formula	space group	case	functional	remark	result
Ni at the Σ9 (111)/(-1-15)[1-10] asymmetric tilt grain boundary in fcc Cu	-	one solute atom per 1.00 nm²	DFT (PBEsol)	the same calculation in r2SCAN missed its lab check	E_seg,min (from a bulk Cu substitutional site, negative if bound) 0.00 eV
HfS₂ (P-3m1) with 2.08% of the Hf sites occupied by V (3.1×10²⁰ cm⁻³)	-	layered bulk, neutral dopants in a periodic supercell, undoped r2SCAN+rVV10 lattice parameters, without SOC	LAK on r2SCAN+rVV10 geometries	not checked against measurements	majority-spin V d level center in the VB relative to the VBM -0.21 eV; bottom of the majority-spin V d level in the valence band (above the valence band edge) -0.26 eV; top of the majority-spin vanadium d level in the valence band, referenced to the valence band top -0.11 eV; occupation of the majority-spin V d level in the valence band 100 %; share on V of the majority-spin V d level in the valence band 50 %
otherwise bare Si(001)-(2×1)	-	reaction F* + H* → HF(g) (recombinative desorption) at the two atoms of one dimer (Si-F and Si-H), lateral cell area of 2.36 nm²	HSE06-D3(BJ)//r2SCAN+rVV10	not checked against measurements	net reaction energy to the desorbed, separated products 2.89 eV
MgAl₂O₄ in the amorphous state	-	reaction Mg-O + HF → Mg-F + H-O of one molecule with one Mg-O bond, a single bond of length 2.01 Å selected for low TS energy, target Mg bound to 5 O, departing O bound to 2 Al plus 1 Mg at 98° and 151° from the bond	r2SCAN+rVV10	barely checked against measurements; a learned potential made the glass; probably about 0.2 eV too low, to judge by coupled cluster on molecules; the search is unsure in glasses with a metal; the attacked bond doesn't fully break	transition-state energy relative to the gas-phase molecule and pristine glass -0.50 eV
ruthenium monosilicide	Pm-3m	Pt impurity, chemical potentials bounded by the elemental phases or spontaneous vacancy formation, competing compounds not considered	PBEsol on r2SCAN geometries	the same calculation in r2SCAN missed its lab check; may not be converged with the cell's size; this route is in doubt	Ru-rich equilibrium activation enthalpy of diffusion via V_Ru, with its most stable site as the zero of energy 5.15 eV; equilibrium activation energy for diffusion by the Ru vacancy mechanism, relative to its most stable site (Si-rich limit) 4.23 eV
a shorted capacitor of polar (Pca21) Hf0.5Zr0.5O2 (001) between N-ended TiN(111) electrodes	-	10 cation planes thick, ordered alloy, rock-salt TiN strained to fit the film, abrupt single-domain model, polarization counted from cubic fluorite, at the interface that the polarization points away from	r2SCAN+rVV10	not checked against measurements; an electrode reconstructed	surface density of contacts between the film's Zr and the electrode's Ti 5.0 per nm²; shortest distance from a film zirconium atom to an electrode titanium atom 3.29 angstrom; ⟨d⟩ of Zr(film)–Ti(electrode) contacts 3.63 angstrom
TaBr₅ adsorbed on Si-terminated TaSi₂(10-12) precovered with 17.7 Ta per nm²	-	lateral cell area: 1.53 nm²	rev-vdW-DF2	the surface itself rearranges; an adsorbed state may be short-lived; it may split as it lands; the layer has a lower arrangement that the search missed	shortest bond from adsorbate Ta to surface Ta 2.81 angstrom; smallest bond length between Br of the adsorbate and Ta of the surface 2.55 angstrom; longest Ta–Br bond in the adsorbed species 2.79 angstrom
MoOF₄(ads) on C₂H₅-precovered Mo(110) with a C₂H₅ areal density of 3.6 × 10^14 cm⁻²	-	lateral cell area: 1.12 nm²	optB88-vdW//rev-vdW-DF2	the same calculation in rev-vdW-DF2 missed its lab check on clean surfaces; the layer rearranges into a higher form than its reference, and a lower one may exist; it may split as it lands	adsorption energy (negative values indicate binding) -3.72 eV; change in adsorbate binding energy from the clean surface (positive = weakened, negative = strengthened) -0.02 eV
amorphous In-Ga oxide (In:Ga = 1:2)	-	O atom (bonded to 3 Ga at 1.81 to 1.97 Å) (the higher in coupling of 2 such), defect-free, quenched sample 4	r2SCAN with semicore states	such values missed their lab check; a learned potential made the glass	C_Q (e²qQ/h) of ¹⁷O 5.35 MHz
hydroxyl-covered anatase TiO₂(001) with a terminal OH density of 4.7 × 10¹⁴ cm⁻²	-	F atom (bonded to 2 Ti of the surface) of reacted NF3 (split into NO (with O from the slab, with no bond to the surface) and 3 × F (on Ti)), surface concentration Γ = 0.78 nm⁻²	r2SCAN ΔSCF on r2SCAN+rVV10 geometries	not checked against measurements; the real surface's full reconstruction is left out; other products may be lower	F 1s binding energy minus that of F bonded to N in gaseous NF₃ -4.25 eV; F 1s binding-energy shift excluding final-state relaxation, relative to F bound to N in gaseous NF₃ -2.02 eV; final-state contribution to the F 1s core-level shift relative to F bonded to N in gas-phase NF₃ -2.23 eV
diffusion of the interstitial B along the (114)[1-10] symmetric tilt grain boundary in C11b WSi2	-	-	DFT (PBEsol)	not checked against measurements	migration barrier along [1-10] 1.70 eV; migration barrier along [22-1] 1.70 eV; minimum migration barrier over directions, relative to the bulk value 0.16 eV; migration barrier in the easiest direction minus the bulk's, plus the segregation energy -1.70 eV
bulk diffusion of O in fcc Ag	-	-	RPBE	the same calculation in r2SCAN missed its lab check	Arrhenius activation energy for diffusion, including any point-defect formation term 0.36 eV
reaction of H₃PO₄ with Cd(OH)(H₂O)₂–SH (model compound for CdS) that cleaves the Cd–S linkage in aqueous solution	-	3 extra explicit H2O, [etchant] = 1 M, direct route, no adduct	ωB97M-V/SMD//B3LYP-D4	this method missed its lab check; the metal has fewer neighbors than in many solids, so may react far more easily than its film; the metal may hold too few waters; ωB97M-V's barriers on metals are below measured ones	gas-phase electronic component of the free-energy barrier at 25 °C 92.1 kJ mol⁻¹; implicit-solvent correction to the activation free energy at 25 °C -30.1 kJ mol⁻¹; ZPE contribution to ΔG‡ at 25 °C -10.1 kJ mol⁻¹; thermal enthalpy correction to ΔG‡ (excluding ZPE) at 25 °C 3.0 kJ mol⁻¹; −TΔ‡S (25 °C) -6.5 kJ mol⁻¹
a-Al₂O₃ functionalized with OH at 7.2 groups/nm²	-	C atom (bonded to O and 3 C; one of 4 alike) of intact adsorbed Hf(OtBu)4, surface concentration Γ = 0.45 nm⁻²	r2SCAN on r2SCAN+rVV10 geometries	one small patch, and a learned potential made the glass; the surface is metastable, as it has a lower form; partly dissociated, with a bond stretched by over 18%; a bond of the surface opens	Bader atomic charge q(C) in the electronic ground state 0.61 e; QTAIM charge of C in the presence of the core hole, including the hole's charge -0.48 e; number of electrons gained by the adsorbate on core-hole formation from Bader analysis, which overestimates the charge transfer 0.09; range of initial-state C 1s core-level shifts among like atoms (max − min) 0.56 eV
gaseous Pt(CH3)(NH2)(cod)	-	cod: 1,5-cyclooctadiene	ωB97X-D3(BJ)	-	electric dipole magnitude 3.53 D
(-111) face of monoclinic-phase HfO₂ hydroxylated to 2.3 terminal and 2.3 bridging OH nm⁻² with 2.3 coadsorbed H₂O nm⁻²	-	surface O atom (bonded to 3 Hf, and to Mo of the adsorbate; 1.4 Å below the adsorbate-free surface's top heavy atom) beside intact adsorbed MoF6, surface concentration Γ = 0.76 nm⁻²	HSE06 ΔSCF on r2SCAN+rVV10 geometries	its lab check passed, but had no case like this; a bond of the surface opens	binding energy Eb of the oxygen 1s level with respect to the vacuum level of the surface without adsorbates (calibrated to one measured line) 536.08 eV; O 1s core-level shift with respect to the substrate line 1.35 eV